Crystal & System & Method & Remark & Result \\
\hline
reaction Si(CH3)(N(C(CH3)(NCH3))(CH3))* → SiN(C(CH3)(NCH3))(CH3)* + CH3* on Ni(111) & - & r²SCAN+rVV10//rev-vdW-DF2 & not checked against measurements & reaction energy (each species adsorbed separately) 0.46 eV \\
fragmentation of surface-bound CHCHN into HCN and CH adsorbates on NiSi(010) (Ni and Si in the terminating layer, unit cell edges b < a < c) & - & rev-vdW-DF2 & not checked against measurements & reaction energy (each species adsorbed separately) 0.25 eV \\
reaction Ni(tmeda)Cl* + AlH(CH3)2Cl* → Ni(tmeda)(CH3)Cl* + AlH(CH3)Cl* on Al-terminated NiAl(100) & tmeda: tetramethylethylenediamine & rev-vdW-DF2 & this method puts whole depositions too far uphill; a bond is so stretched that an adsorbate may be little more than its pieces & reaction energy (each species adsorbed separately) 0.80 eV \\
H loss from CH2CHCH2* to give CH2CCH2* and H* on the Si-terminated (111) facet of NiSi2 already carrying 15.6 Ni adatoms per nm² & supercell area of 1.15 nm² & rev-vdW-DF2 & not checked against measurements & reaction energy (each species adsorbed separately) 0.89 eV \\
reaction Ti(CH3NCH2)(N(CH3)2)Cl2* → Ti(N(CH3)2)Cl2* + CH3NCH2* on Si-terminated C49-TiSi2(021) (axes a < c < b) & - & optB88-vdW//rev-vdW-DF2 & this method puts whole depositions too far uphill & reaction energy (each species adsorbed separately) 0.17 eV \\
a-WO3 & reaction W-O + HBr → W-Br + H-O of one molecule with one W-O bond, attack at the W of one WO5 unit, 1.76 Å bond picked for low final-state energy, leaving O shared by 2 W with a bridging angle of 126° & r²SCAN on r²SCAN+rVV10 geometries & the same calculation in r2SCAN+rVV10 missed its lab check on reaction energies; a learned potential made the glass; its cells are open ones, with large voids; the search is unsure in glasses with a metal; the molecule splits at another bond first & reaction energy (from the free gas and the empty glass, negative if favourable) -1.04 eV \\
hydroxylated monoclinic HfO2(-111), with 2.3 terminal OH and 2.3 bridging OH per nm² & reaction O-H* + O-SiH(NMe2)2* → (O)2SiH(NMe2)* + HNMe2 (later ligand exchange; following O-H* + SiH(NMe2)3 → O-SiH(NMe2)2* + HNMe2; the grafted Si is bonded to one O of the surface), 1.31 nm² cell & rev-vdW-DF2//r²SCAN+rVV10 & not checked against measurements; other bonds change too; the by-product is still bonded & reaction energy (to the adsorbed products, before desorption) 0.78 eV \\
CH2C(O)CHC(O)O* → CHC(O)CHC(O)O* + H* on Rh(100) & - & RPBE//rev-vdW-DF2 & not checked against measurements & reaction energy (each species adsorbed separately) 0.28 eV \\
Ge(100)(2×1) with two H atoms per dimer (one on each Ge) & etch step (*Ge)2(*GeH)GeF + F2(g) → (*Ge)2GeF2 + *GeHF (F2 breaking the Ge-Ge dimer bond), cell area 1.28 nm² & HSE06-D3(BJ)//r²SCAN+rVV10 & not checked against measurements & reaction energy (from the separated reactants to the product) -6.44 eV \\
the reaction RuO* → Ru* + O* on Al/Ru-terminated RuAl(110) & - & rev-vdW-DF2 & this method puts whole depositions too far uphill & reaction energy (each species adsorbed separately) -0.54 eV \\
reaction Hf(Cp)* → Hf(cyclo[CCHCHCHCH])* + H* on Hf/N-terminated HfN(100) & - & RPBE//rev-vdW-DF2 & this method puts whole depositions too far uphill & reaction energy (each species adsorbed separately) 0.17 eV \\
fluorinated anatase TiO2(101) at an F density of 10.3 per nm² & ligand transfer F* + AlCl(CH3)2 → CH3* + AlFCl(CH3), which hands CH3 to a top Ti atom (originally bonded to 4 O and 2 F), 1.16 nm² supercell & rev-vdW-DF2//r²SCAN+rVV10 & not checked against measurements & reaction energy (from the separated reactants to the separated products) 0.02 eV; reaction energy (from the separated reactants to the adsorbed products, before desorption) -0.49 eV; desorption energy of the gaseous product 0.52 eV \\
cleavage of N(CH3)2* into CH3NCH2* + H* on a D0₂₃ ZrAl3(110) slab terminated by Al & - & optB88-vdW//rev-vdW-DF2 & not checked against measurements & reaction energy (each species adsorbed separately) 0.95 eV \\
(001)-oriented Si with an otherwise H-saturated 2×1 surface reconstruction & reaction Ga(CH3)2* + H* → GaCH3* + CH4(g) (elimination from an adsorbed fragment; the group's CH3 leaves with the other site's H) at neighbouring atoms of two dimers in one row (Ge-Ga(CH3)2 and Ge-H), cell area 2.36 nm² & HSE06-D3(BJ)//r²SCAN+rVV10 & not checked against measurements & reaction energy (to the separated products) 0.19 eV; reaction energy (to the adsorbed products, before desorption) 0.03 eV; desorption energy of the gaseous product 0.16 eV \\
the reaction SiIN(C(CH3)(NCH(CH3)2))(CH(CH3)2)* → iPr-amd* + SiI* on Co/Si-terminated CoSi2(110) & iPr-amd: N,N'-diisopropylacetamidinate & optB88-vdW//rev-vdW-DF2 & not checked against measurements & reaction energy (each species adsorbed separately) -0.57 eV \\
hydrogenated a-SiC containing 42 atom % H (Si40C44H60 supercell) & reaction Si-C + CH3OH → Si-OCH3 + H-C of one molecule with one Si-C bond, for one 1.88 Å bond chosen for a low-energy transition state, attacked Si bonded to 4 C, leaving C bonded to 4 Si at 85°, 119° and 137° to that bond & rev-vdW-DF2 on r²SCAN+rVV10 geometries & the same calculation in r2SCAN+rVV10 missed its lab check on reaction energies; the glass is a bond-switching model; other bonds change too; the attacked bond doesn't fully break & reaction energy (from the free gas and the empty glass, negative if favourable) 0.97 eV \\
OOH* → O2* + H* on Pt(111) & - & RPBE//rev-vdW-DF2 & not checked against measurements & reaction energy (each species adsorbed separately) 0.16 eV \\
Si(100)-(2×1) passivated with one I per dimer atom (two per dimer) & etch step (*Si)2(*SiI)SiI → the surface without it + SiI2(g) (SiI2 leaving, with its neighbour's I), 1.18 nm² supercell & RPBE//r²SCAN+rVV10 & not checked against measurements; for the first to leave a perfect terrace; includes the strain of a crowded layer; the product is barely a minimum & reaction energy (to the adsorbed products, before desorption) 3.05 eV \\
bare cubic TaN(100), distorted & etch step ClF3(g) → Cl (on 1 Ta) + 3 F (each on 1 Ta) (ClF3 breaking its Cl-F bond), 1.54 nm² cell & r²SCAN+rVV10 & not checked against measurements; its electronic state is in doubt; the ideal slab's distortion is peculiar to this cell & reaction energy (from the separated reactants to the product) -15.65 eV \\
clean MgO(100) & ligand transfer O* + SiF4 → O-SiF3* + F*, which hands F to a top Mg atom (originally bonded to 5 O), 1.41 nm² supercell & RPBE//r²SCAN+rVV10 & not checked against measurements; a halogen has also taken the site of a surface O & reaction energy (from the separated reactants to the product, at the best site found) -0.72 eV \\
a-GeS2 & reaction Ge-S + NH3 → Ge-NH2 + H-S of one molecule with one Ge-S bond, on average for 3 bonds taken as representative & r²SCAN on r²SCAN+rVV10 geometries & the same calculation in r2SCAN+rVV10 missed its lab check on reaction energies; a learned potential made the glass & reaction energy (from the free gas and the empty glass, negative if favourable) 0.84 eV \\
the reaction Al(N(CH3)2)Cl* → Al(N(CH3)2)* + Cl* on Al-terminated Ni2Al3(10-11) & - & optB88-vdW//rev-vdW-DF2 & this method puts whole depositions too far uphill & reaction energy (each species adsorbed separately) 0.03 eV \\
CH2CCH* → CHCCH* + H* on Ir(100) & - & RPBE//rev-vdW-DF2 & not checked against measurements & reaction energy (each species adsorbed separately) 0.43 eV \\
elementary step CH3CH2CHC* → CH3CHCHC* + H* on the Si-terminated (210) surface of HfSi (cell with b < c < a) & - & RPBE//rev-vdW-DF2 & not checked against measurements & reaction energy (each species adsorbed separately) 0.13 eV \\